Crystal & Space group & Case & Functional & Remark & Result \\
\hline
Si2N2O & Cmc21 & vacancy of Si next to interstitial H, charge -2, spin 1/2, about C1 symmetry, nucleus: Si with 3 N at 1.63 to 1.77 Å and 1 O at 1.67 Å, 4.58 Å from the atom with the most spin & r²SCAN on HSE06 geometries & - & N↑ − N↓ in the atom's Voronoi cell 0.005 electrons \\
Si & - & Fe interstitial, charge +1, spin 3/2, about C3v symmetry, nucleus: Fe with 10 Si at 2.42 to 2.80 Å, part of the defect and with the most spin & PBEsol on HSE06 geometries & - & N↑ − N↓ in the atom's Voronoi cell 2.058 electrons \\
GaInO$_{4}$Zn & P2/m & Co at the Ga position, Ga and Zn ordered in rows, charge +1, spin 3/2, about Cs symmetry, nucleus: Ga with 5 O at 1.86 to 2.14 Å, 3.32 Å from the atom with the most spin, mean of 2 alike & PBEsol on HSE06 geometries & the ground state is unsure & N↑ − N↓ in the atom's Voronoi cell 0.007 electrons \\
4H-SiC & P63mc & vacancy of C, 4H polytype, charge +1, spin 1/2, on the quasi-cubic site of C, about Cs symmetry, nucleus: Si with 3 C at 1.85 to 1.90 Å, with the most spin & HSE06 & - & N↑ − N↓ in the atom's Voronoi cell 0.189 electrons; s-orbital spin population in the atom's PAW sphere 0.017 electrons; p-projected spin magnetization within the atom's PAW sphere 0.060 electrons; integrated d spin density inside the atomic PAW sphere 0.007 electrons \\
alpha-quartz SiO2 & P3221 & Al on Si's site next to F on O's site, charge +1, spin 1/2, about C1 symmetry, nucleus: F with 1 Si at 1.68 Å and 1 Al at 1.81 Å, part of the defect, 2.77 Å from the atom with the most spin & r²SCAN on HSE06 geometries & HSE06, which gave the structure, may spread the hole too far & N↑ − N↓ in the atom's Voronoi cell -0.001 electrons \\
baddeleyite-type HfO$_{2}$ & - & Cu at the Hf position, charge +1, spin 1, about C1 symmetry, nucleus: Hf with 7 O at 2.06 to 2.17 Å, 4.44 Å from the atom with the most spin & PBEsol on HSE06 geometries & a lower, rearranged state exists; the ground state is unsure & N↑ − N↓ in the atom's Voronoi cell -0.014 electrons \\
HfO$_{4}$Zr & Pc & H interstitial, polar orthorhombic phase, Hf and Zr in alternate (001) planes, charge 0, spin 1/2, about C1 symmetry, nucleus: Hf with 7 O at 2.04 to 2.31 Å and 1 H at 2.41 Å, 3.37 Å from the atom with the most spin & HSE06 & this charge is never the stable one & N↑ − N↓ in the atom's Voronoi cell 0.039 electrons; integrated d spin density inside the atomic PAW sphere 0.037 electrons \\
β-N$_{4}$Si$_{3}$ & - & H interstitial paired with P at the Si position, charge -1, spin 1/2, about C1 symmetry, nucleus: Si with 4 N at 1.73 to 1.75 Å, 2.91 Å from the atom with the most spin & PBEsol on HSE06 geometries & this charge is never the stable one & N↑ − N↓ in the atom's Voronoi cell 0.017 electrons \\
zinc-blende SiGe & F-43m & C on Si's site next to a vacancy of Si, an ordered alloy, charge +1, spin 1/2, about Cs symmetry, nucleus: Si with 4 Ge at 2.40 to 2.41 Å, 6.12 Å from the atom with the most spin, mean of 2 alike & HSE06 & sensitive to the k-mesh & N↑ − N↓ in the atom's Voronoi cell 0.013 electrons; s-orbital spin population in the atom's PAW sphere 0.001 electrons; p-projected spin magnetization within the atom's PAW sphere 0.005 electrons \\
GaP & - & phosphorus–gallium divacancy, charge -3, spin 1/2, about Cs symmetry, nucleus: P with 4 Ga at 2.35 to 2.41 Å, 2.41 Å from the atom with the most spin & PBEsol on HSE06 geometries & - & N↑ − N↓ in the atom's Voronoi cell 0.056 electrons \\
cassiterite (O$_{2}$Sn) & - & Mg at the Sn position, charge +1, spin 3/2, about Cs symmetry, nucleus: Sn with 6 O at 2.01 to 2.16 Å, 2.16 Å from the atom with the most spin, mean of 2 alike & r²SCAN on HSE06 geometries & a lower, rearranged state exists; the ground state is unsure & N↑ − N↓ in the atom's Voronoi cell -0.008 electrons \\
monoclinic O$_{2}$Zr & - & H interstitial paired with a H interstitial, charge -1, spin 1/2, about C1 symmetry, nucleus: Zr with 7 O at 2.04 to 2.31 Å, 4.01 Å from the atom with the most spin & PBEsol on HSE06 geometries & this charge is never the stable one & N↑ − N↓ in the atom's Voronoi cell 0.032 electrons \\
Ge & - & O interstitial paired with a monovacancy, at the measured lattice, charge -1, spin 1/2, about Cs symmetry, nucleus: Ge with 4 Ge at 2.47 to 2.55 Å, 2.55 Å from the atom with the most spin & PBEsol on HSE06 geometries & probably depends on the cell's size; sensitive to the k-mesh & N↑ − N↓ in the atom's Voronoi cell 0.035 electrons \\
rutile (O$_{2}$Ti) & - & H interstitial paired with a H interstitial, charge +1, spin 1/2, about C1 symmetry, nucleus: Ti with 6 O at 1.99 to 2.04 Å, with the most spin & PBEsol on HSE06 geometries & this charge is never the stable one & N↑ − N↓ in the atom's Voronoi cell 0.375 electrons \\
antiferrodistortive O$_{3}$SrTi & - & Cu at the Ti position, charge -2, spin 1/2, about C1 symmetry, nucleus: Ti with 6 O at 1.80 to 2.06 Å, 3.86 Å from the atom with the most spin & DD-PBE0 on HSE06 geometries & some of the distortion may be the host's own & N↑ − N↓ in the atom's Voronoi cell 0.004 electrons \\